Simulation summary

[r2SCAN] In2O3 (Ia-3) with Al on 1.56% of the In sites (4.8×10²⁰ cm⁻³), periodic array of neutral dopants, site beside 6 O, at the undoped r2SCAN lattice, site symmetry -3, no spin-orbit coupling (remark: not checked against measurements; another form is close in energy, and other methods may prefer it): scattering potential of the dopant for conduction electrons (product of cell volume and r.m.s. matrix element, wave vector change 0.54 Å⁻¹, 0.99 eV from the band edge) = 37 eV Å³
[r2SCAN] tetragonal SnO₂ (P42/mnm) with 6.25% of the Sn atoms replaced by Hf (1.7×10²¹ cm⁻³), periodic array of neutral dopants, at the undoped r2SCAN lattice, no spin-orbit coupling (remark: not checked against measurements): scattering potential of the dopant for conduction electrons (product of cell volume and r.m.s. matrix element, wave vector change 0.82 Å⁻¹, 1.90 eV from the band edge) = 46 eV Å³
[LAK on r2SCAN geometries] InGaZnO4 (R3m) with Hf on 25% of the Zn sites (3.1×10²¹ cm⁻³), crystal with Ga and Zn in separate layers, periodic array of neutral dopants, at the undoped r2SCAN lattice, no spin-orbit coupling (remark: not checked against measurements): scattering potential of the dopant for conduction electrons (product of cell volume and r.m.s. matrix element, wave vector change 1.12 Å⁻¹, 2.69 eV from the band edge) = 23 eV Å³
[r2SCAN] Si:Bi (Fd-3m, 3.12 at.% substitutional, N_Bi = 1.5×10²¹ cm⁻³), periodic array of neutral dopants, at the undoped r2SCAN lattice, no spin-orbit coupling (remark: not checked against measurements): scattering potential of the dopant for conduction electrons (product of cell volume and r.m.s. matrix element, wave vector change 1.15 Å⁻¹, 0.13 eV from the band edge) = 58 eV Å³